- α-Al2O3 (No. 167), Cl_O-V_Al complex, charge +1, spin 1/2, about C1 symmetry, nucleus: Al with 6 O at 1.81 to 2.01 Å, 1.92 Å from the atom with the most spin: DD-PBE0 on HSE06 geometries (remark: the ground state is unsure) quadrupole coupling eQVzz/h of ²⁷Al -4.81 MHz, net spin on the atom (in its Voronoi cell) -0.006 electrons
- wurtzite AlN (P63mc), vacancy of N, charge +2, spin 1/2, about C3v symmetry, nucleus: Al with 4 N at 1.87 to 1.92 Å, 2.97 Å from the atom with the most spin, mean of 6 alike: DD-PBE0 on HSE06 geometries (remark: the sign means little, as η is near 1) quadrupole coupling eQVzz/h of ²⁷Al 3.20 MHz